Calculated properties

formula	space group	case	theory	remark	result
CdSb	Pbca	(100) surface, 12.8 Å film	LDA	-	ionization potential (IP) 4.8 eV
TiWNi4	C2/m	(100) surface, 7.8 Å film	PBE	-	nearest-neighbor distance averaged over all atoms 2.532 Å; film thickness (nucleus to nucleus) 6.455 Å; shortest interatomic distance d_min 2.512 Å
Se2S7	P1	-	rev-vdW-DF2	doubtful: it includes the strain energy of another functional's geometry	mixing energy relative to Se and S in the P3221 structure 18.84 meV per atom
MgZn₅O₆	P31m	-	SevenNet-l3i5 (machine-learned potential)	-	bulk modulus B0 127 GPa
Cd3Hg3SSe5	P3m1	neutral S-on-Se antisite (site 1 of 5), 36-atom cell, from the pure elements	r2SCAN	-	defect formation enthalpy ΔHf 0.0 eV
Si7Ge	P-43m	-	PBEsol	-	G_VRH 59.70 GPa; Young's modulus (Voigt–Reuss–Hill average) 146.9 GPa; mixing energy relative to Si and Ge in the Fd3̄m structure 7.238 meV per atom; VRH Poisson's ratio 0.230; HV (empirical estimate) 9.014 GPa; vL (polycrystal) 7.893 km/s
SnSiGe₂	P1	-	LDA	-	a-axis lattice constant 4.081 Å; b-axis length 7.074 Å; c 10.77 Å
ZrTi₃O₈	Cmmm	(010) face, 9.8 Å film	LDA	-	computed VBM–CBM gap 1.5 eV